Calculated properties

* terbium lead nitride Tb₂PbN in P6₃/mmc, (10-10) surface: r²SCAN workfunction 3.1 eV
* Zr3In in P4/mmm, (102) surface: r2SCAN+rVV10 workfunction 4.3 eV